KBrO3 [R3m] by r²SCAN+rVV10 → ρ_calc 3.42 g cm⁻³, E_hull (compound itself excluded from the hull) 112 meV per atom, atomisation energy per atom 2.91 eV per atom [experiment: density 3.25 g/cm³]
HgFe2S2 [I4/mmm] by DFT (PBEsol) → ρ_calc 6.57 g cm⁻³, DOS at the Fermi level 0.47 per eV per atom
Sc3SnC [Pm-3m] by r²SCAN+rVV10 → ρ_calc 4.80 g cm⁻³, E_hull (compound itself excluded from the hull) -124 meV per atom, atomisation energy per atom 5.67 eV per atom, DOS at the Fermi level 0.50 per eV per atom
rhombohedral GaF3 by r2SCAN meta-GGA → ρ_calc 4.56 g cm⁻³, atomisation energy per atom 4.27 eV per atom [experiment: density 4.47 g/cm³ (rhombohedral), cohesive energy 4.35 eV per atom (heats of formation)]
LiSrPd [P4/nmm] by r2SCAN meta-GGA → ρ_calc 4.70 g cm⁻³, E_hull (compound itself excluded from the hull) -3 meV per atom, atomisation energy per atom 2.92 eV per atom, DOS at the Fermi level 0.39 per eV per atom
cristobalite-type BPO4 by r2SCAN meta-GGA → ρ_calc 2.79 g cm⁻³, E_hull (compound itself excluded from the hull) -180 meV per atom, atomisation energy per atom 5.94 eV per atom [experiment: density 2.807 g/cm³ (tetragonal, X-ray density, hydrothermally grown)]
Na3GaP2 [Ibam] by r2SCAN meta-GGA → ρ_calc 2.46 g cm⁻³, E_hull (compound itself excluded from the hull) -2 meV per atom, atomisation energy per atom 2.68 eV per atom
Mg3Pd3InSb2 [P3m1] by r2SCAN meta-GGA → ρ_calc 6.63 g cm⁻³, E_hull (compound itself excluded from the hull) 33 meV per atom, atomisation energy per atom 3.38 eV per atom, DOS at the Fermi level 0.31 per eV per atom
BaBiO2Cl [Cmcm] by r²SCAN+rVV10 → ρ_calc 6.39 g cm⁻³, E_hull (compound itself excluded from the hull) -62 meV per atom, atomisation energy per atom 4.66 eV per atom
RbNbMoO6 [P41] by r2SCAN meta-GGA → ρ_calc 4.30 g cm⁻³, E_hull (compound itself excluded from the hull) 2 meV per atom, atomisation energy per atom 5.82 eV per atom
Nowotny–Juza LiZnN by rev-vdW-DF2 → ρ_calc 4.90 g cm⁻³, E_hull (compound itself excluded from the hull) -62 meV per atom [experiment: density 4.61 g/cm³ (antifluorite type)]
Ga2TeSe4 [I4/m] by r²SCAN+rVV10 → ρ_calc 5.36 g cm⁻³, E_hull (compound itself excluded from the hull) -9 meV per atom, atomisation energy per atom 3.28 eV per atom
U4PdGa12 [Im-3m] by r2SCAN meta-GGA → ρ_calc 9.84 g cm⁻³, E_hull (compound itself excluded from the hull) -48 meV per atom, atomisation energy per atom 4.01 eV per atom, DOS at the Fermi level 0.34 per eV per atom
K2GeAs2 [P-4m2] by r²SCAN+rVV10 → ρ_calc 3.67 g cm⁻³, atomisation energy per atom 2.67 eV per atom, DOS at the Fermi level 0.37 per eV per atom
scheelite-type LiTbMo2O8 [I-4] by r2SCAN meta-GGA → ρ_calc 5.50 g cm⁻³, E_hull (compound itself excluded from the hull) -4 meV per atom
Li3Tl7 [P63mc] by r2SCAN meta-GGA → ρ_calc 9.62 g cm⁻³, E_hull (compound itself excluded from the hull) 44 meV per atom, atomisation energy per atom 2.04 eV per atom, DOS at the Fermi level 0.37 per eV per atom